Calculated properties

crystal & space group & functional & electron effective mass [electron masses] \\
\hline
Li$_{2}$InAlSe$_{4}$ & I$\bar{4}$ & r²SCAN & 0.30 \\
Cd$_{4}$ZnSeTe$_{4}$ & R3m & PBEsol & 0.05 \\
LiThNSe & R$\bar{3}$m & r²SCAN+SOC & 0.57 \\
AgLiHgSiS$_{4}$ & I$\bar{4}$ & PBEsol+D3(BJ) & 0.24 \\